Calculated properties

## rutile GeO2 (space group P42/mnm), vacancy on O's site, neutral
DFT-PBEsol results
remark: a lower structure may have been missed; this charge state may not be the stable one
germanium–vacancy separation for the 2 closest germanium atoms: 1.80 Å
d(vacancy–Ge) for the 3rd closest Ge: 2.06 Å
minimum vacancy-to-oxygen distance d_min: 2.52 Å

## adsorbate-free (111) surface of CoSi2 with Si/Co/Si as its top three atomic layers, surface Si atom (bonded to 3 Co and 2 Si, and to Cl of the adsorbate; level with the adsorbate-free surface's top heavy atom) beside intact adsorbed MoOCl4, coverage 0.91 per nm²
r2SCAN ΔSCF on r2SCAN+rVV10 geometries results
remark: its lab check passed, but had no case like this; partly dissociated, with a bond stretched by over 18%; at best metastable, as a reacted form is lower
Si 2p3/2 BE (vs. E_F, one-point calibration to experiment): 99.52 eV
silicon 2p3/2 core-electron binding energy shift (ΔCEBE) from the same level in the substrate: 0.14 eV
initial-state contribution to the substrate-referenced silicon 2p3/2 binding-energy shift: 0.25 eV
core-hole screening contribution to the Si 2p3/2 BE shift relative to the substrate signal: -0.11 eV

## reactant-side complex (gas-phase protolysis, Sc(OH)2Cl + H2O → Sc(OH)3 + HCl), singlet
PBE0-D3(BJ)//ωB97X-D3(BJ) results
remark: not checked against measurements
enthalpy at 298 K with respect to the infinitely separated reactants: -96.4 kJ/mol

## metathesis reaction InCl3 + SiH2I2 → InCl2I + SiH2ClI in the gas phase
PBE0-D3(BJ)//ωB97X-D3(BJ) results
remark: not checked against measurements
activation enthalpy at 298 K relative to the separated reactants on the singlet surface: 13.4 kJ/mol

## amorphous Ru50Zr50 with one Ru atom replaced by Bi, mean over sites
PBEsol on r2SCAN geometries results
remark: not checked against measurements; a learned potential made the glass
energy of substitution with Bi and Ru chemical potentials taken from the bulk elements: 0.50 eV

## initially bare Ir(111), after adsorbing 7.9 O per nm², removal of one surface atom as Ir(g), 0.76 nm² cell
r2SCAN+rVV10 results
remark: not checked against measurements; an upper bound
energy cost of removal at the easiest site found, with any ligands abstracted from the surface: 8.53 eV

## the reaction SiN(CH3)2* → N(CH3)2* + Si* on Sc/Si-terminated ScSi(010) (axes c < a < b)
harmonic transition-state theory on rev-vdW-DF2 results
remark: this method missed its lab check on barriers
log10(k_1/s⁻¹), forward step, T = 200 °C: 9.6
log10(k_1/s⁻¹), forward step, T = 300 °C: 10.2
log10(k_1/s⁻¹), forward step, T = 400 °C: 10.7
log10 k_b (s⁻¹ per site, unit coverages) at 300 °C: 5.9

## metathesis reaction TaHI4 + BH3 → TaH2I3 + BH2I in the gas phase
PBE0-D3(BJ)//ωB97X-D3(BJ) results
remark: not checked against measurements
H(products) − H(reactants) at 298 K: 59.4 kJ/mol

## an extra Co atom in amorphous TiSi2O6, mean over cells' lowest sites
r2SCAN+rVV10 on r2SCAN geometries results
remark: not checked against measurements; a learned potential made the glass; charge or spin leaves the guest in some cells; an electronic state is unsure
ε(0/-1) − E_v: 3.67 eV

## Si2N2O (space group Cmc21), sinoite structure, axes c < b < a, in tension along [010], other stresses relaxed
DFT-r2SCAN results
bond distance r_Si–N (bond with the largest elongation, ε_tensile = 12.5%): 1.800 Å
bond distance r_Si–N (bond with the largest elongation, ε_tensile = 15%): 1.819 Å
bond distance r_Si–N (bond with the largest elongation, ε_tensile = 17.5%): 1.840 Å
bond distance r_Si–N (bond with the largest elongation, ε_tensile = 20%): 1.864 Å
bond distance r_Si–N (bond with the largest elongation, ε_tensile = 22.5%): 1.890 Å
bond distance r_Si–N (bond with the largest elongation, ε_tensile = 25%): 1.919 Å

## (11-20) surface of α-AlF3, ligand transfer F* + HI → I* + HF, which hands I to a top Al atom (originally bonded to 5 F), 1.39 nm² cell
HSE06-D3(BJ)//r2SCAN+rVV10 results
remark: r2SCAN+rVV10 missed its lab check on barriers
E(TS) − E(adsorbed state): 0.47 eV
E_TS − E_separated reactants: -0.16 eV
reverse barrier from the adsorbed products: 0.58 eV

## gas-phase dissociative electron attachment e⁻ + La(OH)(OiPr)2 → La(OH)(OiPr) + OiPr⁻
PBE0-D3(BJ)//ωB97X-D3(BJ) results
remark: not checked against measurements
thermochemical onset at 0 K: 2.88 eV